Simulation summary

A C atom (in C2H5Zn; bonded to 2 H, C and Zn) of the adsorbed product of the step ZnEt2 → ZnEt* + Et* on Ru(0001) surface with a 1/4 ML p(2×2) oxygen adlayer in hcp hollow sites (surface coverage 0.99 nm⁻²) was studied in r2SCAN on r2SCAN+rVV10 geometries (remark: the product may have lower forms), where its atoms-in-molecules (AIM) charge on C in the ground state equals -0.32 e, its Bader atomic charge q(C) in the core-hole final state, hole charge counted equals -1.12 e and its change in adsorbate Bader electron population from the ground state to the core-hole state (overestimates electron transfer) equals 0.64. An arsenic dopant on a silicon site next to an oxygen interstitial in 4H-carborundum in P63mc (4H host, complex of charge +1 spanning the Si site (4 C atoms 1.88–1.89 Å away) and the C site (4 Si atoms 1.88–1.90 Å away)) was studied in DFT-r2SCAN, where its atoms-in-molecules (AIM) charge of one carbon atom 1.0 Å from the defect's center equals -1.00 e, its atoms-in-molecules (AIM) charge of one carbon atom 2.3 Å from the defect's center equals -2.22 e, its atoms-in-molecules (AIM) charge of one silicon atom 2.3 Å from the defect's center equals 2.79 e, its atoms-in-molecules (AIM) charge of one silicon atom 2.5 Å from the defect's center equals 2.85 e, its atoms-in-molecules (AIM) charge of one carbon atom 2.6 Å from the defect's center equals -2.24 e and its atoms-in-molecules (AIM) charge of one silicon atom 2.6 Å from the defect's center equals 2.76 e. A C atom (in a molecule with no bond to the surface; bonded to 3 H and C; one of 2 alike) of intact adsorbed Ru(EtCp)2 on amorphous InGaZnO4 bearing 6.9 OH groups per square nanometer (surface coverage 0.86 nm⁻²) was studied in r2SCAN on r2SCAN+rVV10 geometries (remark: one small patch, and a learned potential made the glass; the surface is metastable, as it has a lower form), where its atoms-in-molecules (AIM) charge on C in the ground state equals -0.05 e, its Bader atomic charge q(C) in the core-hole final state, hole charge counted equals -1.12 e, its change in adsorbate Bader electron population from the ground state to the core-hole state (overestimates electron transfer) equals 0.07 and its CLS_max − CLS_min for C 1s over like atoms (initial state) equals 0.05 eV. Within r2SCAN on r2SCAN+rVV10 geometries, a C atom (bonded to 2 H, C and S) of intact adsorbed EtSH on adsorbate-free Cu(111) (surface coverage 1.14 nm⁻²) is found to have an atoms-in-molecules (AIM) charge on C in the ground state of -0.09 e, a Bader atomic charge q(C) in the core-hole final state, hole charge counted of -1.08 e and a change in adsorbate Bader electron population from the ground state to the core-hole state (overestimates electron transfer) of 0.59. Within r2SCAN on r2SCAN+rVV10 geometries, a surface C atom (bonded to 3 H, and to Cl of the adsorbate; 1.3 Å below the adsorbate-free surface's top heavy atom) beside reacted Cl2 (split into CH3Cl (with CH3 from the slab, with no bond to the surface) and Cl (on Si)) on α-cristobalite SiO2(101) with 2.4 OSiMe3 and 2.4 OH per nm² (coverage 0.61 per nm²) (remark: one of several forms of this termination; other products may be lower) is found to have an atoms-in-molecules (AIM) charge on C in the ground state of 0.06 e and a Bader atomic charge q(C) in the core-hole final state, hole charge counted of -0.93 e. Within r2SCAN on r2SCAN+rVV10 geometries, a C atom (bonded to H, O and 2 C) of intact adsorbed AlMe2(OiPr) on clean Si-Co-Si trilayer-terminated CoSi2(111) (surface coverage 0.91 nm⁻²) (remark: at best metastable, as a reacted form is lower) is found to have an atoms-in-molecules (AIM) charge on C in the ground state of 0.40 e, a Bader atomic charge q(C) in the core-hole final state, hole charge counted of -0.65 e and a change in adsorbate Bader electron population from the ground state to the core-hole state (overestimates electron transfer) of 0.43. A C atom (in C6H6N; bonded to N and 2 C, and to Y of the surface) of the adsorbed product of the step OH* + aniline → NHPh* + H2O on hydroxylated bixbyite Y2O3(111), with 3.1 bridging OH per nm² (coverage 0.52 per nm²) was studied in r2SCAN on r2SCAN+rVV10 geometries (remark: the product may have lower forms), where its atoms-in-molecules (AIM) charge on C in the ground state equals 0.54 e, its Bader atomic charge q(C) in the core-hole final state, hole charge counted equals -0.77 e and its change in adsorbate Bader electron population from the ground state to the core-hole state (overestimates electron transfer) equals 0.19. Within r2SCAN on r2SCAN+rVV10 geometries, a C atom (bonded to 2 H and 2 C; one of 2 alike) of intact adsorbed BuSH on p(2×2)-O/Ir(111) (0.25 ML, fcc hollow) (surface coverage 0.98 nm⁻²) (remark: the hole is probably overscreened in this small cell) is found to have a Bader atomic charge q(C) in the core-hole final state, hole charge counted of -1.06 e and a change in adsorbate Bader electron population from the ground state to the core-hole state (overestimates electron transfer) of 0.31. A C atom (in CH2F; bonded to 2 H and F, and to Si of the surface) of reacted CH2F2 (split into CH2F (on Si) and F (on Si)) on clean (010) face of orthorhombic NiSi (Pnma, shortest axis b) (surface coverage 0.89 nm⁻²) was studied in r2SCAN on r2SCAN+rVV10 geometries (remark: the thin slab distorts; the surface is metastable, as it has a lower form; other products may be lower), where its atoms-in-molecules (AIM) charge on C in the ground state equals -0.15 e, its Bader atomic charge q(C) in the core-hole final state, hole charge counted equals -0.73 e and its change in adsorbate Bader electron population from the ground state to the core-hole state (overestimates electron transfer) equals 0.44. A C atom (in C2H5; bonded to 3 H and C) of reacted AlEt3 (split into C4H10Al (on Ge) and C2H5 (on Si)) on Si0.5Ge0.5(100)-(2×1), with one H on each dimer atom (coverage 0.82 per nm²) was studied in r2SCAN on r2SCAN+rVV10 geometries (remark: one random arrangement of the alloy; other products may be lower), where its atoms-in-molecules (AIM) charge on C in the ground state equals -0.01 e, its Bader atomic charge q(C) in the core-hole final state, hole charge counted equals -1.09 e and its change in adsorbate Bader electron population from the ground state to the core-hole state (overestimates electron transfer) equals 0.19. A C atom (in C5H5Ru; bonded to H, 2 C and Ru; one of 5 alike) of the adsorbed product of the step RuCp2 → Ru(C5H5)* + C5H5* on adsorbate-free Pt(111) (surface coverage 0.94 nm⁻²) was studied in r2SCAN on r2SCAN+rVV10 geometries (remark: the program warned about the relaxation's electronic state; the product may have lower forms), where its atoms-in-molecules (AIM) charge on C in the ground state equals -0.11 e, its Bader atomic charge q(C) in the core-hole final state, hole charge counted equals -1.22 e, its change in adsorbate Bader electron population from the ground state to the core-hole state (overestimates electron transfer) equals 0.87 and its CLS_max − CLS_min for C 1s over like atoms (initial state) equals 0.12 eV. Within r2SCAN on r2SCAN+rVV10 geometries, a C atom (in C4H10Al; bonded to 3 H and C; one of 2 alike) of the adsorbed product of the step N-H* + AlEt3 → N-AlEt2* + C2H6 on AlN(10-10) slab with each top Al terminated by a single NH2 and each top N by a single H (surface coverage 1.08 nm⁻²) (remark: the product may have lower forms) is found to have an atoms-in-molecules (AIM) charge on C in the ground state of 0.00 e, a Bader atomic charge q(C) in the core-hole final state, hole charge counted of -1.08 e and a change in adsorbate Bader electron population from the ground state to the core-hole state (overestimates electron transfer) of 0.12. A C atom (in C8H13HfO; bonded to 3 H and Hf, and to Hf of the surface) of the adsorbed product of the step O-H* + Hf(MeCp)2Me(OMe) → O-Hf(MeCp)Me(OMe)* + MeCpH on (-111)-oriented monoclinic HfO2 after surface hydroxylation (2.3 × 10¹⁴ terminal and 2.3 × 10¹⁴ bridging OH groups/cm²) (surface coverage 0.76 nm⁻²) was studied in r2SCAN on r2SCAN+rVV10 geometries (remark: the product may have lower forms), where its atoms-in-molecules (AIM) charge on C in the ground state equals -0.57 e, its Bader atomic charge q(C) in the core-hole final state, hole charge counted equals -1.26 e and its change in adsorbate Bader electron population from the ground state to the core-hole state (overestimates electron transfer) equals 0.19. Within r2SCAN on r2SCAN+rVV10 geometries, a C atom (in C6H6N; bonded to H and 2 C, and to Mo of the surface; C-C 1.43 to 1.46 Å, C-surface Mo 2.25 Å; one of 2 alike) of the adsorbed product of the step aniline → NHPh* + H* (aniline dissociates at a bond to H) on adsorbate-free Mo(110) (surface coverage 0.89 nm⁻²) (remark: the product may have lower forms) is found to have an atoms-in-molecules (AIM) charge on C in the ground state of -0.19 e, a Bader atomic charge q(C) in the core-hole final state, hole charge counted of -1.27 e, a change in adsorbate Bader electron population from the ground state to the core-hole state (overestimates electron transfer) of 0.86 and a CLS_max − CLS_min for C 1s over like atoms (initial state) of 0.23 eV. A C atom (in C9H17HfN2; bonded to 3 H and N; one of 4 alike) of the adsorbed product of the step HfCp(NMe2)3 → Hf(C5H5)(NMe2)2* + NMe2* on bare TiN(100) (coverage 0.86 per nm²) was studied in r2SCAN on r2SCAN+rVV10 geometries (remark: the program warned about the relaxation's electronic state; the product may have lower forms; the hole is probably overscreened in this small cell), where its Bader atomic charge q(C) in the core-hole final state, hole charge counted equals -0.79 e and its change in adsorbate Bader electron population from the ground state to the core-hole state (overestimates electron transfer) equals 0.70. A C atom (in C5MoO5; bonded to O and Mo; one of 3 alike) of the adsorbed product of the step Mo(CO)6 → Mo(CO)5* + CO* on bare W(110) (coverage 0.88 per nm²) was studied in r2SCAN on r2SCAN+rVV10 geometries (remark: the product may have lower forms), where its atoms-in-molecules (AIM) charge on C in the ground state equals 0.90 e, its Bader atomic charge q(C) in the core-hole final state, hole charge counted equals 0.27 e, its change in adsorbate Bader electron population from the ground state to the core-hole state (overestimates electron transfer) equals 0.96 and its CLS_max − CLS_min for C 1s over like atoms (initial state) equals 0.07 eV.